{"formula": "Ru(10-11) with subsurface interstitial O", "case": "the most weakly bound atom of an adsorbed layer of 10.6 O atoms/nm² (7 per cell), with the others left on the surface, most stable site up to 2.15 Å deep", "xc": "rev-vdW-DF2", "remark": "a host atom moved far off its site", "maximum displacement of a substrate atom due to all O atoms in the supercell [angstrom]": 1.43, "total host strain energy E_strain from all O atoms in the cell [eV]": 3.63}
{"formula": "sinoite (Si2N2O)", "case": "interstitial molybdenum diffusion, path: the lowest for long-range travel along one line, charge +2", "xc": "HSE06 hybrid DFT", "remark": "a rival form or path lies close; the supercell may bias an open shell's anisotropy; not checked against measurements", "strain derivative of the migration barrier for biaxial strain in the (001) plane (tensile positive) [meV/%]": -11, "strain derivative of the migration barrier for uniaxial stress along [100] (tensile strain positive) [meV/%]": -14}